Calculated properties

We ran r2SCAN+rVV10 on In4SbAs3 in P-43m and found that its volume is 30 Å³ per atom.
We ran r2SCAN on SrCuO in P4/nmm and found that its density is 5.63 g/cm³, its energy above competing phases is 323 meV/atom, its cohesive energy is 4.50 eV/atom and its states at Fermi level is 0.19 per eV per atom.
We ran r2SCAN on the MnP-type PtGe(001) surface in Pnma and found that its work function is 4.8 eV.
We ran r2SCAN on HfFe4Si2 in Pnnm and found that its volume is 13 Å³ per atom.
When the (10-12) surface of SrAuAs in P63/mmc is calculated with r2SCAN, the surface energy is 0.7 J/m².
We ran r2SCAN on TiV2O4 in P-3m1 and found that its shear modulus is 50 GPa and its Young's modulus is 132 GPa.
We ran r2SCAN+rVV10 on AgTaSb2Te6 in P-3 and found that its volume is 30 Å³ per atom.
We ran r2SCAN on CaGa2WTe6 in P-31m and found that its largest atomic moment is 1.08 μB, its magnetisation is 0.00 T, its size of the spin polarisation at Fermi level is 0.00 % and its lead of parallel spins over the best other order is -57 meV per magnetic atom.
We ran r2SCAN on SrRu2SiBi2 in P4/nmm (remark: the magnetic order is undecided) and found that its magnetic moment is 0.0 μB per atom.
We ran PBEsol+DMFT at 600 K with a fixed double counting, paramagnetic on YFeGeH in P4/nmm (double counting: fixed, bands: pbesol, kelvin: 600) and found that its paramagnet's gap by DMFT is 0.0 eV, its mass enhancement by DMFT is 2.94, its electronic heat capacity coefficient γ by DMFT, per formula unit is 26.6 mJ/(mol K²), its paramagnet's largest lasting local moment along one axis by DMFT is 1.44 μB and its largest instantaneous local moment along one axis by DMFT is 2.18 μB.
We ran r2SCAN+rVV10 on PtC in P3 and found that its density is 14.07 g/cm³, its energy above competing phases is 71 meV/atom, its cohesive energy is 6.84 eV/atom and its states at Fermi level is 0.85 per eV per atom.
When Fe3Ti2O8 in Cmc21 is calculated with r2SCAN+U, the volume is 11 Å³ per atom.
When BaCu2O3 in I41/amd is calculated with r2SCAN, the bulk modulus is 107 GPa.
When V2MoS6 in P63/mmc is calculated with r2SCAN+rVV10 (remark: the magnetic order is undecided), the largest atomic moment is 0.96 μB, the magnetisation is 0.14 T, the size of the spin polarisation at Fermi level is 6 % and the lead of parallel spins over the best other order is 0.0 meV per magnetic atom.
We ran r2SCAN on FrWCl7 in P21 and found that its density is 3.77 g/cm³ and its energy above competing phases is 21 meV/atom.
We ran r2SCAN on TiCrB4 in Pbam and found that its formation energy is -0.6 eV per atom.